Computed values

[r2SCAN on r2SCAN+rVV10 geometries] Ir(111), with a quarter layer of O in fcc hollows (2×2), surface Ir atom (bonded to 9 Ir, and to F of the adsorbate; 1.2 Å below the adsorbate-free surface's top heavy atom; one of 3 alike) beside reacted ClF3 (split into Cl (on Ir) and 3 × F (on Ir)), coverage 0.98 per nm² (remark: other products may be lower): ground-state Bader charge of Ir = 0.32 e, Bader charge on Ir in the core-hole state, including the charge of the hole = 0.13 e